Calculated properties

Crystal & Space group & System & Theory & Remark & Surface formation energy [J m⁻²] \\
\hline
Cu7Al3 & C2/m & (100) surface, 6.4 Å film & EAM (force field) & - & 1.45 \\
NiCoZr₂ & P2₁/m & (010)-oriented surface, 6.0 Å film & HISS & doubtful: it includes the strain energy of another functional's geometry & 2.10 \\
IrCa₆Sr₂ & Fm3̄m & (111)-oriented surface, 6.5 Å film & r²SCAN+SOC & doubtful: it includes the strain energy of another functional's geometry & 0.39 \\
BiSc₅Se₄ & Immm & (010)-oriented surface, 8.3 Å film & HSE06 & doubtful: it includes the strain energy of another functional's geometry & 0.36 \\